gaseous AlClBr, name: bromochloroaluminium / ωB97M-V//ωB97X-D3(BJ) / Al 3s share of the extra electron's orbital in the relaxed anion: 51 % / Al 3p share of the extra electron's orbital in the relaxed anion: 17 % / Br 4p share of the extra electron's orbital in the relaxed anion: 16 % / Cl 3p share of the extra electron's orbital in the relaxed anion: 11 % / share of the extra electron's orbital in the relaxed anion that lies outside the free atoms' occupied shells: 5 % / root-mean-square radius of the extra electron's orbital in the relaxed anion: 2.1 Å
gaseous AlOI, name: iodooxoaluminium / ωB97M-V//ωB97X-D3(BJ) / Al 3s share of the extra electron's orbital in the relaxed anion: 40 % / O 2p share of the extra electron's orbital in the relaxed anion: 18 % / I 5p share of the extra electron's orbital in the relaxed anion: 17 % / Al 3p share of the extra electron's orbital in the relaxed anion: 16 % / share of the extra electron's orbital in the relaxed anion that lies outside the free atoms' occupied shells: 8 % / root-mean-square radius of the extra electron's orbital in the relaxed anion: 2.2 Å
gaseous AlF(OH), name: fluoro(hydroxo)aluminium / ωB97M-V//ωB97X-D3(BJ) / Al 3s share of the extra electron's orbital in the relaxed anion: 57 % / Al 3p share of the extra electron's orbital in the relaxed anion: 18 % / O 2p share of the extra electron's orbital in the relaxed anion: 10 % / F 2p share of the extra electron's orbital in the relaxed anion: 5 % / share of the extra electron's orbital in the relaxed anion that lies outside the free atoms' occupied shells: 9 % / root-mean-square radius of the extra electron's orbital in the relaxed anion: 1.9 Å
gaseous AlBrI, name: bromoiodoaluminium / ωB97M-V//ωB97X-D3(BJ) / Al 3s share of the extra electron's orbital in the relaxed anion: 45 % / I 5p share of the extra electron's orbital in the relaxed anion: 21 % / Al 3p share of the extra electron's orbital in the relaxed anion: 17 % / Br 4p share of the extra electron's orbital in the relaxed anion: 13 % / root-mean-square radius of the extra electron's orbital in the relaxed anion: 2.3 Å
gaseous AlMe(NCO), name: (isocyanato)(methyl)aluminium / ωB97M-V//ωB97X-D3(BJ) / Al 3s share of the extra electron's orbital in the relaxed anion: 40 % / Al 3p share of the extra electron's orbital in the relaxed anion: 31 % / C 2p share of the extra electron's orbital in the relaxed anion: 13 % / share of the extra electron's orbital in the relaxed anion that lies outside the free atoms' occupied shells: 7 % / root-mean-square radius of the extra electron's orbital in the relaxed anion: 2.1 Å
gaseous Al(OH)3, name: trihydroxoaluminium / ωB97M-V//ωB97X-D3(BJ) (remark: the ion is at best metastable) / Al 3s share of the extra electron's orbital in the relaxed anion: 30 % / Al 3p share of the extra electron's orbital in the relaxed anion: 26 % / O 2p share of the extra electron's orbital in the relaxed anion: 14 % / H 1s share of the extra electron's orbital in the relaxed anion: 4 % / share of the extra electron's orbital in the relaxed anion that lies outside the free atoms' occupied shells: 24 % / root-mean-square radius of the extra electron's orbital in the relaxed anion: 2.5 Å
gaseous AlCl2(OMe), name: dichloro(methoxo)aluminium / ωB97M-V//ωB97X-D3(BJ) / Al 3s share of the extra electron's orbital in the relaxed anion: 36 % / Al 3p share of the extra electron's orbital in the relaxed anion: 35 % / Cl 3p share of the extra electron's orbital in the relaxed anion: 17 % / share of the extra electron's orbital in the relaxed anion that lies outside the free atoms' occupied shells: 8 % / root-mean-square radius of the extra electron's orbital in the relaxed anion: 2.0 Å
gaseous AlMe(OH), name: hydroxo(methyl)aluminium / ωB97M-V//ωB97X-D3(BJ) / Al 3s share of the extra electron's orbital in the relaxed anion: 38 % / Al 3p share of the extra electron's orbital in the relaxed anion: 29 % / C 2p share of the extra electron's orbital in the relaxed anion: 9 % / O 2p share of the extra electron's orbital in the relaxed anion: 6 % / share of the extra electron's orbital in the relaxed anion that lies outside the free atoms' occupied shells: 11 % / root-mean-square radius of the extra electron's orbital in the relaxed anion: 2.2 Å
gaseous AlCl2(OSiH3), name: dichloro(siloxo)aluminium / ωB97M-V//ωB97X-D3(BJ) / Al 3s share of the extra electron's orbital in the relaxed anion: 36 % / Al 3p share of the extra electron's orbital in the relaxed anion: 32 % / Cl 3p share of the extra electron's orbital in the relaxed anion: 17 % / share of the extra electron's orbital in the relaxed anion that lies outside the free atoms' occupied shells: 8 % / root-mean-square radius of the extra electron's orbital in the relaxed anion: 2.0 Å
gaseous AlMe(NH2), name: amido(methyl)aluminium / ωB97M-V//ωB97X-D3(BJ) / Al 3s share of the extra electron's orbital in the relaxed anion: 38 % / Al 3p share of the extra electron's orbital in the relaxed anion: 33 % / C 2p share of the extra electron's orbital in the relaxed anion: 8 % / H 1s share of the extra electron's orbital in the relaxed anion: 5 % / share of the extra electron's orbital in the relaxed anion that lies outside the free atoms' occupied shells: 10 % / root-mean-square radius of the extra electron's orbital in the relaxed anion: 2.2 Å
gaseous AlF2Cl, name: chlorodifluoroaluminium / ωB97M-V//ωB97X-D3(BJ) / Al 3s share of the extra electron's orbital in the relaxed anion: 43 % / Al 3p share of the extra electron's orbital in the relaxed anion: 27 % / Cl 3p share of the extra electron's orbital in the relaxed anion: 9 % / F 2p share of the extra electron's orbital in the relaxed anion: 8 % / share of the extra electron's orbital in the relaxed anion that lies outside the free atoms' occupied shells: 12 % / root-mean-square radius of the extra electron's orbital in the relaxed anion: 1.9 Å
gaseous AlCl2(NHMe), name: dichloro(methylamido)aluminium / ωB97M-V//ωB97X-D3(BJ) / Al 3s share of the extra electron's orbital in the relaxed anion: 34 % / Al 3p share of the extra electron's orbital in the relaxed anion: 30 % / Cl 3p share of the extra electron's orbital in the relaxed anion: 14 % / N 2p share of the extra electron's orbital in the relaxed anion: 9 % / share of the extra electron's orbital in the relaxed anion that lies outside the free atoms' occupied shells: 10 % / root-mean-square radius of the extra electron's orbital in the relaxed anion: 2.1 Å
gaseous AlCl(OiPr), name: chloro(isopropoxo)aluminium / ωB97M-V//ωB97X-D3(BJ) / Al 3s share of the extra electron's orbital in the relaxed anion: 54 % / Al 3p share of the extra electron's orbital in the relaxed anion: 23 % / Cl 3p share of the extra electron's orbital in the relaxed anion: 12 % / share of the extra electron's orbital in the relaxed anion that lies outside the free atoms' occupied shells: 4 % / root-mean-square radius of the extra electron's orbital in the relaxed anion: 2.0 Å
gaseous AlCl(NCO), name: chloro(isocyanato)aluminium / ωB97M-V//ωB97X-D3(BJ) / Al 3s share of the extra electron's orbital in the relaxed anion: 55 % / Al 3p share of the extra electron's orbital in the relaxed anion: 21 % / Cl 3p share of the extra electron's orbital in the relaxed anion: 12 % / share of the extra electron's orbital in the relaxed anion that lies outside the free atoms' occupied shells: 5 % / root-mean-square radius of the extra electron's orbital in the relaxed anion: 2.0 Å
gaseous AlOCl, name: chlorooxoaluminium / ωB97M-V//ωB97X-D3(BJ) / Al 3s share of the extra electron's orbital in the relaxed anion: 43 % / O 2p share of the extra electron's orbital in the relaxed anion: 20 % / Al 3p share of the extra electron's orbital in the relaxed anion: 17 % / Cl 3p share of the extra electron's orbital in the relaxed anion: 10 % / share of the extra electron's orbital in the relaxed anion that lies outside the free atoms' occupied shells: 9 % / root-mean-square radius of the extra electron's orbital in the relaxed anion: 2.0 Å
gaseous AlCl(SH), name: chloro(sulfanyl)aluminium / ωB97M-V//ωB97X-D3(BJ) / Al 3s share of the extra electron's orbital in the relaxed anion: 47 % / Al 3p share of the extra electron's orbital in the relaxed anion: 20 % / S 3p share of the extra electron's orbital in the relaxed anion: 18 % / Cl 3p share of the extra electron's orbital in the relaxed anion: 9 % / share of the extra electron's orbital in the relaxed anion that lies outside the free atoms' occupied shells: 6 % / root-mean-square radius of the extra electron's orbital in the relaxed anion: 2.1 Å